First-principles data

beta-silicon nitride, Os_Si, net spin 2 μB at charge -4 and 1 μB at charge -5, in a metastable form at charge -5; DD-r²SCAN (remark: one charge is never the lowest (negative U); the spin is unsure; an unsure charge correction; such values missed their lab check); spectral width of the emission at T = 0 K (h⁺ capture, initial q = -5) 0.48 eV
monoclinic hafnia (P21/c, #14), Ir_Hf, net spin 0 μB at charge -1 and 1 μB at charge -2; HISS (remark: a lower electronic state was found; one charge is never the lowest (negative U); one vibration describes it poorly; the host also self-traps holes; such values missed their lab check); spectral width of the emission at T = 0 K (h⁺ capture, initial q = -2) 0.40 eV
wurtzite GaN (P63mc), Mn on Ga's site, net spin 2 μB at charge +2 and 3 μB at charge +1; HISS (remark: such values missed their lab check); FWHM at 0 K of the luminescence from electron capture by a centre of charge +2 0.56 eV
c-silicon, Nb_i, net spin 1 μB at charge 0 and 0 μB at charge -1; HISS (remark: such values missed their lab check); spectral width of the emission at T = 0 K (h⁺ capture, initial q = -1) 0.12 eV
4H-silicon carbide, C_i, net spin 1 μB at charge +1 and 2 μB at charge 0; HSE06 hybrid DFT (remark: the spin is unsure; such values missed their lab check); FWHM at 0 K of the luminescence from electron capture by a centre of charge +1 0.45 eV; spectral width of the emission at T = 0 K (h⁺ capture, initial q = 0) 0.42 eV